Calculated properties

[r2SCAN meta-GGA] ordered Ba0.8Ca0.2Se [No. 166], +2.25% shear strain between [0001] and [1-100]: energy relative to the unstrained cell = 1.752 meV/atom, shear stress = 0.729 GPa
[r2SCAN meta-GGA] CaTl2I4 [No. 12], at 3 GPa (remark: without LO-TO splitting): highest zone-center phonon = 202 cm-1
[GGA-PBEsol] NaMgTeI [No. 156]: elastic constant C13 = 14.92 GPa, elastic constant C33 = 38.90 GPa, elastic constant C44 = 6.25 GPa, Poisson's ratio (Hill average) = 0.329, longitudinal speed of sound in a polycrystal = 3.067 km/s, transverse speed of sound in a polycrystal = 1.549 km/s
[r2SCAN meta-GGA] Ba2ScRuO6 [No. 225] (remark: not the ground state; without LO-TO splitting): highest zone-center phonon = 758 cm-1
[SevenNet-0 (machine-learned potential)] Ta2NbV3AsP5 [Cm]: bulk modulus = 164 GPa
[PET-OMAD-S+D3(BJ) (machine-learned potential)] Mg2Al2Se3Te2 [No. 164]: shear modulus (Hill average) = 21.37 GPa, Young's modulus (Hill average) = 54.58 GPa, elastic constant C11 = 83.47 GPa, elastic constant C12 = 31.50 GPa, elastic constant C13 = 19.60 GPa, elastic constant C33 = 64.30 GPa
[PET-MAD-S 1.6 (machine-learned potential)] ordered Mg0.2Hg0.8Se [No. 119]: bulk modulus = 46 GPa
[r2SCAN meta-GGA] Sr2Au3Ga [Pmm2]: lattice constant a = 4.038 Å, lattice constant b = 4.643 Å, lattice constant c = 8.066 Å, density = 9.178 g/cm³, mean distance to the nearest neighbour = 2.846 Å, mean distance from Ga to its 3 nearest neighbours = 2.574 Å
[GGA-PBEsol] Ti2Ru3Sn [No. 164]: lowest optical phonon at the zone centre (negative if imaginary) = 168.8 cm⁻¹
[HSE06 hybrid DFT] WAl2 [No. 63]: volume = 15.0 Å³/atom
[TPSSh] ordered K0.5Rb0.5TlO [No. 8], -1.6% biaxial strain in the (010) plane: calculated smallest direct gap = 2.414 eV
[GGA-PBEsol] lanthanum indate [No. 11]: formation energy = -2.55 eV/atom
[BEEF-vdW] Na2AgAsTe4 [No. 82] (remark: doubtful: the result may have an error that comes from the set-up or the analysis): lowest optical phonon at the zone centre (negative if imaginary) = -137.7 cm⁻¹
[DFT-LDA] Sr3Ga2SnGe [No. 44] (remark: doubtful: it includes the strain energy of another functional's geometry): formation energy = -0.63 eV/atom
[HSE06 hybrid DFT] Li2SnO3 [Cmmm], +2.4% uniaxial strain along [100], other dimensions held: lowest optical phonon at the zone centre (negative if imaginary) = 232.1 cm⁻¹
[HSE06 hybrid DFT] CsLiPdF6 [No. 149]: lattice constant a = 5.305 Å, lattice constant c = 6.607 Å, density = 3.715 g/cm³, mean distance to the nearest neighbour = 2.043 Å